Simulation summary

Q: What does HISS give for Ga-site W near the a-HfO₂/a-InGa₃Zn₂O₈ interface (0.9 Å into the amorphous InGa3Zn2O8 from interface 2, at a site bonded to 4 O, Fermi level at the VBM of amorphous InGa3Zn2O8, against bcc W and α-Ga) (remark: one site in one model; a charge may be bound only by the small cell; a hybrid's energy for a metal is a doubtful reference; not checked against measurements)?
A: The formation energy (charge -1) is 7.74 eV.

Task: estimate the optB88-vdW//rev-vdW-DF2 result for adsorbed SiClI on Sc–Si-terminated ScSi(010) (lattice constants ordered c < a < b) (remark: the same calculation in rev-vdW-DF2 missed its lab check).
Answer: formation energy (against HCl(g), SiH4(g), HI(g) and H2(g)) -3.33 eV

Q: What does HISS give for interstitial H close to the a-Al₂O₃/(-201)-oriented β-Ga₂O₃ interface (4.7 Å into the amorphous Al2O3 from interface 1, bonded to 1 O at charge +1, bonded to 2 Al at charge -1, Fermi level at the VBM of β-Ga2O3, against H2 molecules) (remark: one site in one model; not checked against measurements)?
A: The formation energy (charge 0) is 2.82 eV and the formation energy (charge -1) is 6.89 eV.

Task: estimate the DFT-r2SCAN result for oxygen vacancy near the HfSiO₄/Si(001) interface (5.6 Å into the amorphous HfSiO4 from interface 1, the upper (001) face of Si against HfSiO4, at a site bonded to 1 Hf + 1 Si, Fermi level at the VBM of Si, against O2 molecules) (remark: one site in one model; not checked against measurements).
Answer: formation energy (charge +1) 6.30 eV and formation energy (charge 0) 5.84 eV

Q: What does DFT-HSE06 give for an O vacancy in amorphous Ga-Sn oxide (Ga:Sn = 1:1) (mean over 5 sites with 1 Ga + 2 Sn around the O site, Fermi level at the conduction band minimum, against ½O2) (remark: a learned potential made the glass; not checked against measurements; some of its traps are shallow in r2SCAN, and may ionise in a larger cell; at some sites another trap is over 1 eV lower)?
A: The formation energy (charge 0) is 3.03 eV.

Task: estimate the RPBE//rev-vdW-DF2 result for NH2 adsorbed on Mo(110) precovered with 1.1 PhMe per nm² (1.75 nm² cell) (remark: the same calculation in rev-vdW-DF2 missed its lab check on clean surfaces).
Answer: formation energy (against NH3(g) and H2(g)) -0.66 eV

Task: estimate the r2SCAN+rVV10//rev-vdW-DF2 result for SiH₂CH₃ at Ni-terminated Ni₂Si(100) (δ phase, b < a < c axis convention) precovered by 13.4 Si per nm² (1.05 nm² cell) (remark: the same calculation in rev-vdW-DF2 missed its lab check on clean surfaces; the surface itself rearranges).
Answer: formation energy (against CH4(g), SiH4(g) and H2(g)) -1.00 eV and change in adsorption energy from the clean surface (positive if weaker) 1.05 eV

Q: What does DFT-r2SCAN give for interstitial In near the interface of amorphous Al2O3 on amorphous InGaZn4O7 (0.7 Å into the amorphous InGaZn4O7 from interface 2, bonded to 5 O at charge +3, bonded to 5 O at charge +1, Fermi level at the VBM of amorphous InGaZn4O7, against tetragonal In) (remark: one site in one model; includes a wider rearrangement of the stack; the defect moves or rebonds away from this site; not checked against measurements)?
A: The formation energy (charge +2) is -0.45 eV and the formation energy (charge +1) is -0.86 eV.